Simulation summary

Crystal & Space group & Case & Functional & Remark & Result & measured \\
\hline
gamma′-Ni$_3$Al & Pm$\bar{3}$m, no. 221 & neutral Ni monovacancy (V$_\text{Ni}$), supercell size: 32 atoms, chemical potential limit: Ni-rich & DFT (PBEsol) & - & defect formation enthalpy ΔH$_f$ 1.83 eV & - \\
Nb2 O8 Ti1 V1 & Cmmm, no. 65 & - & AM05 & doubtful: it includes the strain energy of another functional's geometry & formation energy from the elements -2.70 eV atom⁻¹ & - \\
S7 Se1 Ta1 W3 & Pm, no. 6 & neutral W monovacancy (V$_\text{W}$) (next to 4 S and 2 Se), supercell of 24 atoms & rVV10 & - & density of states N(E) averaged over approximately E$_F$ ± 0.4 eV 0.423 states/eV per atom & - \\
O7 Se1 Te2 & Pmn2$_1$, no. 31 & ultrathin sheet, 1-layer-thick film & PBEsol+D3 & - & effective mass of electrons 1.74 m_e & - \\
Al7 Rh1 Ru6 & P4/mmm, no. 123 & - & r2SCAN meta-GGA & - & a-axis lattice constant 2.980 Å; lattice parameter c 20.89 Å & - \\
Ca3 Co1 O6 Rh1 & R$\bar{3}$c, no. 167 & neutral Ca on the Co site (Ca$_\text{Co}$), supercell of 44 atoms & HSE06 hybrid DFT & - & density of states N(E) averaged over approximately E$_F$ ± 0.4 eV 0.177 states/eV per atom; spin polarisation in the vicinity of the Fermi level -42.18 %; total spin moment m$_s$ of the cell 13 μB; largest on-site spin moment 3.080 μB & - \\
Al3 Cu2 Ir2 Ni1 & Cmm2, no. 35 & neutral interstitial H (H$_\text{i}$), supercell of 32 atoms & DFT (PBEsol) & - & density of states N(E) averaged over approximately E$_F$ ± 0.4 eV 0.505 states/eV per atom & - \\
Al1 Rh4 Sc2 Tl1 & P4/mmm, no. 123 & - & PET-OMAD-S (machine-learned potential) & - & cell volume per atom 15.5 Å^3/atom & - \\
In2 S5 Zn2 & R3m, no. 160 & Ag incorporated on the Zn sublattice (Ag$_\text{Zn}$) (site 1 of 2), site fraction 1/8 & HSE06+D3(BJ) & - & computed widest gap in the density of states around E$_F$ 1.618 eV; computed gap between the highest occupied and lowest unoccupied levels 0.000 eV & undoped In2 S5 Zn2 (IIIa, R3m): band gap 2.65 eV (77 K, direct, E perpendicular to c, reflection) \\
Ca2 H4 Pd1(100) slab & I4/mmm, no. 139 & 8.8 Å thin film & vdW-DF-cx & - & E$_{vac}$ − E$_F$ 3.17 eV & - \\
palladosilicide (Pd$_2$Si) & - & - & HSE06 hybrid DFT & - & computed E$_g$ 0.00 eV & band gap 0 eV (a metal, no gap) \\
Ba1 I2 O6 & C2/c, no. 15 & Cs incorporated on the Ba sublattice (Cs$_\text{Ba}$), site fraction 1/4 & HSE06 hybrid DFT & doubtful: it includes the strain energy of another functional's geometry & substitution energy 6.47 eV & - \\
Zr3Ni4Ge4 & Immm & - & r2SCAN meta-GGA & - & cell volume per atom 15.0 Å^3/atom & - \\
Cu4 Ru1 Y5(101) slab & P4/mmm, no. 123 & 10.0 Å thin film & BEEF-vdW & - & E$_{vac}$ − E$_F$ 3.57 eV & - \\
C4 Ge35 Si1 & R3m, no. 160 & - & r²SCAN+SOC & - & density of states N(E) averaged over approximately E$_F$ ± 0.4 eV 0.069 states/eV per atom & - \\
S1 Se2 Y2(010) slab & Immm, no. 71 & 5.6 Å thin film & HSE06 hybrid DFT & - & surface energy γ 0.37 J/m2 & - \\